DFT results

compound; symmetry; case; theory; remark; highest-frequency Γ mode without LO–TO splitting [cm^-1]
PdNi2Ag2In; P3m1; -; SevenNet-l3i5 (machine-learned potential); without LO-TO splitting; 185
ZnNaRb2F6; Fm-3m, No. 225; -; HSE06; without LO-TO splitting; 458
CaB2Se4; Cccm; -; MACE-MPA-0 (machine-learned potential); without LO-TO splitting; 618
AlCuAgPt; Pmmm, No. 47; -; LDA; without LO-TO splitting; 276
HgCdSTe; P3m1, No. 156; -; PBEsol; without LO-TO splitting; 240
AlTi4C2O; P-6m2, No. 187; -; HISS; without LO-TO splitting; 711
GaScY2N4; Cmmm, No. 65; -; PBEsol; without LO-TO splitting; 640
TiSnS2Se2; -; freestanding sheet; PBEsol; without LO-TO splitting; 343
C32H30O8S2; P-1, No. 2; at 0.5 GPa; PET-OMAD-S+D3(BJ) (machine-learned potential); without LO-TO splitting; 3115
SrCsH3; Pm-3m, No. 221; +2% uniaxial strain along [001], other dimensions held; PET-OMat-S (machine-learned potential); without LO-TO splitting; 985
rock-salt VN; Fm-3m; on the lattice of TiN; PBEsol; without LO-TO splitting; 256
Ni2CeMgP2; P-3m1, No. 164; -; PBEsol; without LO-TO splitting; 347